Calculated properties

Hf10Ge7 (space group P-31m)
functional: DFT-r2SCAN
permittivity at 633 nm (ε1): 5.2
permittivity at 633 nm (ε2): 17

hexagonal RbCeSe2 (space group No. 194)
functional: r2SCAN+rVV10
electron mass (in the ab plane): 12 m_e